DFT results

Formula  Case  Functional  Remark  Result
monolayer MoTe<sub>2</sub> with an adsorbed Fe_3 cluster  most stable configuration found, no reaction with the surface  rev-vdW-DF2  the same calculation in r2SCAN+rVV10 missed its lab check; an atom lies within the surface; includes the cost of raising sunken adatoms to the surface; rests on an intact structure that is metastable against reacting with the surface  per-atom dissociation energy of the supported cluster into isolated adatoms -0.76 eV; dissociation energy for loss of one atom as an isolated adatom -0.26 eV
Pd_2 on hydroxylated monoclinic HfO<sub>2</sub>(-111), terminal OH density 2.3 nm⁻², bridging OH density 2.3 nm⁻²  most stable configuration found, no reaction with the surface  HSE06+D3(BJ)//r2SCAN+rVV10  the same calculation in r2SCAN+rVV10 missed its lab check  per-atom dissociation energy of the supported cluster into isolated adatoms -0.17 eV; dissociation energy for loss of one atom as an isolated adatom -0.34 eV; E<sub>bind</sub> per atom, free-atom reference (positive = stable) 2.00 eV
Sn_4 on Si(111) terminated with 1 ML CH<sub>3</sub>, counted as one CH<sub>3</sub> per top Si atom  most stable configuration found, no reaction with the surface  r2SCAN+rVV10  this method missed its lab check  per-atom dissociation energy of the supported cluster into isolated adatoms 1.99 eV; E<sub>bind</sub> per atom, free-atom reference (positive = stable) 2.41 eV; dissociation energy into adsorbed 2-atom and 2-atom clusters 3.90 eV
monolayer MoSe<sub>2</sub> with an adsorbed Fe_3 cluster  most stable configuration found, no reaction with the surface  rev-vdW-DF2  the same calculation in r2SCAN+rVV10 missed its lab check; rests on an intact structure that is metastable against reacting with the surface  per-atom dissociation energy of the supported cluster into isolated adatoms 0.68 eV; dissociation energy for loss of one atom as an isolated adatom 1.55 eV; E<sub>f</sub>/atom, referenced to the bulk metal 2.50 eV; E<sub>bind</sub> per atom, free-atom reference (positive = stable) 2.53 eV
a 4-atom Pd cluster on Ir(111)  lowest form found, unreacted with the surface  r2SCAN+rVV10  this method missed its lab check  per-atom dissociation energy of the supported cluster into isolated adatoms 0.23 eV; dissociation energy for loss of one atom as an isolated adatom 0.36 eV; E<sub>bind</sub> per atom, free-atom reference (positive = stable) 4.24 eV; dissociation energy into adsorbed 2-atom and 2-atom clusters 0.54 eV
iron cluster (n = 2) on a bare AlN(10-10) substrate  most stable configuration found, no reaction with the surface  HSE06+D3(BJ)//r2SCAN+rVV10  the same calculation in r2SCAN+rVV10 missed its lab check  per-atom dissociation energy of the supported cluster into isolated adatoms -0.05 eV; dissociation energy for loss of one atom as an isolated adatom -0.09 eV; E<sub>bind</sub> per atom, free-atom reference (positive = stable) 2.41 eV
Nb_4 cluster on the clean distorted cubic TaN(100) surface  most stable configuration found, no reaction with the surface  RPBE  the same calculation in r2SCAN+rVV10 missed its lab check; rests on an intact structure that is metastable against reacting with the surface; a soft, vacancy-free slab, unlike the real crystal  per-atom dissociation energy of the supported cluster into isolated adatoms 1.48 eV; dissociation energy for loss of one atom as an isolated adatom 2.63 eV; E<sub>f</sub>/atom, referenced to the bulk metal 1.17 eV; E<sub>bind</sub> per atom, free-atom reference (positive = stable) 5.21 eV; dissociation energy into adsorbed 2-atom and 2-atom clusters 2.35 eV
2-atom Mg cluster on TiN(111) terminated by a complete F layer at the positions of the next N layer  most stable configuration found, no reaction with the surface  GGA-PBEsol  the same calculation in r2SCAN+rVV10 missed its lab check; an idealized termination  per-atom dissociation energy of the supported cluster into isolated adatoms 0.28 eV; dissociation energy for loss of one atom as an isolated adatom 0.56 eV; E<sub>f</sub>/atom, referenced to the bulk metal 1.39 eV; E<sub>bind</sub> per atom, free-atom reference (positive = stable) 0.32 eV